1. clean (110) surface of tungsten, surface W atom (bonded to 10 W, and to F of the adsorbate; 0.1 Å above the adsorbate-free surface's top heavy atom; one of 3 alike) beside intact adsorbed HfF4, adsorbate coverage of 0.88 per nm²: PBEsol ΔSCF on r2SCAN+rVV10 geometries (remark: its lab check passed, but had no case like this) tungsten 4f7/2 electron binding energy below the Fermi level after calibration against a single experimental peak 31.51 eV, W 4f7/2 core-level shift with respect to the substrate line 0.12 eV
2. InGaZnO4 in the amorphous phase, O atom (bonded to 2 In and 1 Ga; 3.39 Å from the defect) at an O vacancy (charge 0; the missing O was bonded to 3 In and 1 Zn; nearest metals Zn at 1.6 Å, In at 1.6 Å, In at 2.3 Å, In at 2.5 Å and Ga at 3.6 Å): HSE06 on r2SCAN geometries (remark: such values missed their lab check; a learned potential made the glass) ¹⁷O QCC (C_Q) 5.43 MHz
3. Mg at the Σ5 symmetric tilt grain boundary on the (210) plane with [001] tilt axis in fcc Cu, substitutional at the most open Cu site, one solute per 0.86 nm²: DFT-r2SCAN (remark: this method missed its lab check) E_seg relative to a substitutional site in bulk Cu (negative if bound) -0.58 eV
4. H2S adsorbate on a clean TiC(100) substrate, not dissociated, surface concentration 0.82E14 cm-2: RPBE (remark: the same calculation in r2SCAN+rVV10 missed its lab check; at best metastable, as a reacted form is lower in r2SCAN+rVV10) electronic adsorption energy ΔE_ads, exothermic negative -0.09 eV
5. reaction 2 MoOCl4(g) + 7 SiH2I2(g) → MoSi2(s) + MoO2Cl2(g) + 3/2 SiCl4(g) + 7/2 SiI4(g) + 7 H2(g): ωB97M-V with measured sublimation enthalpies and rev-vdW-DF2's formation energy of the solid (remark: this method missed its lab check) change in enthalpy on reaction, ΔH, at 298 K -7.66 eV
6. gas-phase dissociative electron attachment e⁻ + AlMeBr2 → AlMeBr⁻ + Br: r2SCAN-D4//ωB97X-D3(BJ) (remark: not checked against measurements) thermodynamic threshold (T = 0 K) 2.90 eV
7. Si4O5N2 glass, one NO molecule, at the minimum-energy site of one simulation cell, centre 2.79 Å from the closest atom of the guest-free glass, closest contact N···O = 2.72 Å: PBE0-D3(BJ) on r2SCAN+rVV10 geometries (remark: not checked against measurements; a learned potential made the glass; the search can miss sites where the gas takes an electron or reacts; a structure isn't fully relaxed) energy of solution from the gas phase (negative if energetically favourable) -0.12 eV
8. hexagonal SnTaS2 (tin tantalum sulfide) (P6_3/mmc, No. 194), r2SCAN-relaxed structure: r2SCAN with spin–orbit coupling average carrier speed at the Fermi level 8.75 ×10⁵ m/s